At the r²SCAN level, an excess oxygen atom in a-Ti60Ni40 (mean over cells, at the highest saddle of the easiest endless path) (remark: a learned potential made the glass) shows a distance from O to the nearest host atom of 1.90 Å and a coordination number of O of 4.